Computed values

r2SCAN predicts that FrK2CoO2 (I4/mmm, #139) has a formation energy per atom of -1.19 eV/atom.